Formula, Symmetry, Case, Method, Remark, Result
CrRhPt14, P4/mmm, "neutral Pt vacancy (site 3 of 5), 32-atom cell", r2SCAN meta-GGA, doubtful, net spin moment of the cell 0.925 μB
wurtzite-stannite CdCu2SiS4, -, "antimony atom occupying a cadmium lattice site, 1 in 4", r2SCAN+D4, -, net spin moment of the cell 1 μB; largest spin moment on one atom 0.283 μB